Calculated properties

CdPb4S5 (I4/mmm), +2% uniaxial strain along [100] by PBEsol → mean electron mass 0.23 electron masses
SrS3 (Aea2), +1.2% biaxial strain in the (001) plane by PBEsol (remark: doubtful: two programs disagree under PBEsol) → mean electron mass 0.68 electron masses
C14H14N4O4 (P-1), at 1 GPa by r2SCAN+D3(BJ) (remark: doubtful) → mean electron mass 2.94 electron masses
GeSe2 (P4_12_12) by mBJ → mean electron mass 0.68 electron masses
Hg3GeO4 (P1), +1.5% biaxial strain in the (100) plane by rev-vdW-DF2 → mean electron mass 0.62 electron masses
orthorhombic BaCu2Se2, +3% biaxial strain in the (001) plane by PBEsol → mean electron mass 0.12 electron masses
Si2H8N2 (P21/c), at 2 GPa by r2SCAN+D3(BJ) → mean electron mass 0.60 electron masses
Sr3SnH2 (Cmcm) by r2SCAN → mean electron mass 0.24 electron masses
CsHgNO3Cl2 (P63/mmc) by r2SCAN → mean electron mass 1.07 electron masses
AlGa3PAs2Sb (P1) by r2SCAN (remark: doubtful) → mean electron mass 0.16 electron masses
C5H12Cl2N4OZn (P-1), at 1.5 GPa by r2SCAN+D3(BJ) (remark: doubtful: two programs disagree under rVV10) → mean electron mass 3.00 electron masses
SnS2 (Fd-3m) by PBEsol → mean electron mass 0.40 electron masses
CaF2 (Fm-3m) by TASK → mean electron mass 2.22 electron masses
1T-PtS2 by HSE06+D3 → mean electron mass 0.32 electron masses
HgS (Pnma) by r2SCAN+D3(BJ) → mean electron mass 0.35 electron masses [experiment: HgS (zinc blende, F-43m): electron mass = 0.05 m_e]
C9H14Br6N2O4 (P21), on the lattice of C9H14Cl6N2O4 by r2SCAN+D3(BJ) → mean electron mass 1.49 electron masses
CsVCl6 (F-43m) by r2SCAN (remark: doubtful) → mean electron mass 2.81 electron masses
Sr4PBiS (I4mm), at 2 GPa by r2SCAN → mean electron mass 0.15 electron masses
SiN2 (Pa-3), +2.4% uniaxial strain along [001], other dimensions held by r2SCAN+rVV10 → mean electron mass 0.61 electron masses
In3AlGa2P3Sb3 (P31m) by r2SCAN → mean electron mass 0.08 electron masses
ZrS3 (P2_1/m), +2.25% shear strain between [001] and [010] by r2SCAN+D3(BJ) → mean electron mass 0.80 electron masses
C2H4N2Se2 (P2_1/c) by r2SCAN+D3(BJ) → mean electron mass 1.10 electron masses
KInI3 (R-3) by r2SCAN → mean electron mass 0.39 electron masses
C8H4N2S2 (P2_1/c), at 4 GPa by r2SCAN+D3(BJ) (remark: doubtful) → mean electron mass 3.54 electron masses
C6H4S4 (P2_1/c) by HSE06+D3(BJ) (remark: doubtful) → mean electron mass 1.31 electron masses
C5BCl2MnO5 (Fdd2), at 3 GPa by r2SCAN+rVV10 → mean electron mass 1.92 electron masses
AgPbSeF (P4/nmm), -1% biaxial strain in the (001) plane by r2SCAN+rVV10 → mean electron mass 0.67 electron masses
AuS2Cl (C222_1), +1% uniaxial strain along [100] by rev-vdW-DF2 (remark: doubtful: two programs disagree under rev-vdW-DF2) → mean electron mass 0.50 electron masses
cadmoselite (CdSe) by PBEsol → mean electron mass 0.05 electron masses [experiment: electron mass = 0.13 m_e (mean value)]
LiCaLuF6 (P3), +1.6% uniaxial strain along [1-100] by SG4 (remark: doubtful: the differences between the cells may be largely numerical noise or rounding) → mean electron mass 0.56 electron masses
ZnAl4Sb4S (R3m) by LDA → mean electron mass 0.13 electron masses
Ga2TeSe (P-6m2) by LDA (remark: doubtful) → mean electron mass 0.27 electron masses